Computed values

With rev-vdW-DF2, we obtain for CH3C(C)CH adsorbed on Ru(0001) with an N precoverage of 3.9 nm⁻² (surface cell area 1.02 nm²) (remark: the layer rearranges into a higher form than its reference, and a lower one may exist; the search may have missed a lower arrangement of the layer) a q_Bader(ads) of -0.65 e, a change in work function due to adsorption of -0.56 eV and a maximum harmonic vibrational wavenumber of the adsorbate of 3030 cm^-1. Calculations on B* on Mo(110) with 8.9 pre-adsorbed Cl* per nm² (surface cell area 1.12 nm²) with rev-vdW-DF2 (remark: the surface itself rearranges; the layer rearranges into a higher form than its reference, and a lower one may exist; an adsorbed atom has sunk below the surface) yield a q_Bader(ads) of -0.86 e, a change in work function due to adsorption of 0.55 eV and a maximum harmonic vibrational wavenumber of the adsorbate of 666 cm^-1. Calculations on N(ads) on Ir(111) with an existing NH coverage of 3.9 nm⁻² (surface cell area 1.03 nm²) with rev-vdW-DF2 (remark: the layer rearranges into a lower form than its reference; the search may have missed a lower arrangement of the layer) yield a q_Bader(ads) of -0.76 e, a change in work function due to adsorption of 0.04 eV and a maximum harmonic vibrational wavenumber of the adsorbate of 547 cm^-1. With rev-vdW-DF2, we obtain for (CH3)3CNH on tetragonal MoSi2(112) with Si termination a q_Bader(ads) of -0.74 e, an adsorbate-induced work function change, one adsorbate per 1.24 nm² of -0.41 eV and a maximum harmonic vibrational wavenumber of the adsorbate of 3429 cm^-1. With rev-vdW-DF2, we obtain for CH3C(C)N_ads on cobalt (0001) a q_Bader(ads) of -1.08 e, an adsorbate-induced work function change, one adsorbate per 0.85 nm² of -0.55 eV and a maximum harmonic vibrational wavenumber of the adsorbate of 3032 cm^-1. Calculations on B2/RuSi(110) (CsCl-type, Ru/Si-terminated) with rev-vdW-DF2 yield a q_Bader(ads) of -1.37 e, an adsorbate-induced work function change, one adsorbate per 0.97 nm² of -0.01 eV and a maximum harmonic vibrational wavenumber of the adsorbate of 881 cm^-1. Calculations on CHCHCHCC on Ni/Si-terminated NiSi(111) with 13.0 preadsorbed Si atoms per nm² (surface cell area 1.16 nm²) with rev-vdW-DF2 yield a q_Bader(ads) of -2.99 e, a change in work function due to adsorption of -0.14 eV and a maximum harmonic vibrational wavenumber of the adsorbate of 3065 cm^-1. With r²SCAN+rVV10, we obtain for C2H6 adsorbed on hydroxylated α-quartz SiO2(0001) with 9.7 geminal OH groups per nm² (non-dissociative adsorption, θ = 0.70 nm⁻²) a total Bader charge summed over the adsorbate atoms, net of nuclear charge of 0.01 e and a vacuum level shift upon adsorption of -0.06 eV. Calculations on tricarbonyl(2,3-dimethylbutadiene)ruthenium adsorbed on Si(100)-(2×1), with one Cl on each dimer atom (coverage 0.85 per nm², intact) with r²SCAN+rVV10 yield a total Bader charge summed over the adsorbate atoms, net of nuclear charge of -0.01 e and a vacuum level shift upon adsorption of 0.03 eV. With rev-vdW-DF2, we obtain for H atom adsorbed on the Si-terminated CoSi2(111) surface a q_Bader(ads) of -0.40 e, an adsorbate-induced work function change, one adsorbate per 1.12 nm² of -0.07 eV and a maximum harmonic vibrational wavenumber of the adsorbate of 1497 cm^-1. Calculations on NH2 adsorbed on a freestanding graphene sheet (non-dissociative adsorption, θ = 0.77 nm⁻²) with r²SCAN+rVV10 yield a total Bader charge summed over the adsorbate atoms, net of nuclear charge of -0.26 e, an adsorbate-induced work function change of 0.06 eV and a modulus of the adsorbate's Hirshfeld-projected spin magnetic moment of 0.06 μ_B. Calculations on SiMe4 adsorbed on Ge(100)-(2×1), with one Cl on each dimer atom (non-dissociative adsorption, θ = 0.78 nm⁻²) with r²SCAN+rVV10 yield a total Bader charge summed over the adsorbate atoms, net of nuclear charge of 0.01 e and a vacuum level shift upon adsorption of -0.02 eV.